| Formula | Case | Method | Remark | ⁶⁷Zn quadrupolar coupling constant C_Q [MHz] | Quadrupolar asymmetry parameter η_Q |
|---|---|---|---|---|---|
| underdense amorphous InGaZnO4 of density 4.75 g/cm³ | Zn atom (bonded to 3 O at 1.91 to 1.95 Å), pristine, quenched model 8 | r²SCAN | such values missed their lab check; a learned potential made the glass | 45.3 | 0.20 |